GeAs2Te4 (R-3m, no. 166), boron on the germanium site, 1 in 4
functional: DFT-r2SCAN
remark: doubtful: it includes the strain energy of another functional's geometry
substitution energy E_sub: 2.11 eV

germanium diselenide (Fdd2, no. 43), beryllium on the germanium site (site 2 of 2), 1 in 12
functional: DFT-r2SCAN
substitution energy E_sub: 0.33 eV

CaMnRuSi2 (I-4m2), (100) surface, 7.9 Å film
functional: DFT-PBEsol
magnetic moment per atom: 0.57 Bohr magnetons per atom

Zr6CoGa2 (P-62m), Ta substituting for Zr (14-fold site), 8.33% Ta
functional: DFT-r2SCAN
density of states within about 0.4 eV of the Fermi energy: 0.990 states/eV per atom

LiBaNb2O6 (P4/mmm, no. 123)
functional: MS0
volume: 13.0 Å³/atom

Cu2CoTi3S8 (R-3m, no. 166), arsenic on the sulfur site (next to 1 Cu and 3 Ti), 1 in 16
functional: DFT-r2SCAN
substitution energy E_sub: 1.92 eV

CoIr5Cu2Al6 (Pm)
functional: DFT-PBEsol
density of states within about 0.4 eV of the Fermi energy: 0.645 states/eV per atom
spin polarisation near the Fermi level: -2.73 %
maximum atom-resolved spin moment: 0.583 μ_B
ΔE_mix vs. R3m Co3CuAl3 and R3m Ir3CuAl3: 0.033 meV per atom

Ti4Fe2As3, (010) film, about 11 Å thick ({10-10} on the underlying hexagonal axes), with Nb for the outermost Ti
functional: optPBE-vdW
density of states within about 0.2 eV of the Fermi energy: 0.813 states/eV per atom
spin polarisation near the Fermi level: -31.69 %
maximum atom-resolved spin moment: 2.274 μ_B

InLaGa (P-62m)
functional: PET-OMAD-S (machine-learned potential)
elastic stiffness constant C44: 33.73 GPa
maximum phonon frequency at Γ (simulation cell): 164.8 cm^-1
νH: 0.320
polycrystalline longitudinal elastic wave velocity vl: 3.590 km/s
vt (polycrystal): 1.845 km/s
ΘD (elastic): 211.5 K

Sc2AlN (P63/mmc, no. 194), carbon on the nitrogen site, 25% C
functional: HSEsol
density of states within about 0.4 eV of the Fermi energy: 0.374 states/eV per atom

MgBe2Te3 (Cc, no. 9), (010) surface plane, 12.6 Å film
functional: mBEEF
electron affinity: 3.09 eV

CoAl2F9 (P-3m1, no. 164)
functional: DFT-PBEsol
density of states within about 0.4 eV of the Fermi energy: 0.328 states/eV per atom
spin polarisation near the Fermi level: -99.91 %
maximum atom-resolved spin moment: 3.110 μ_B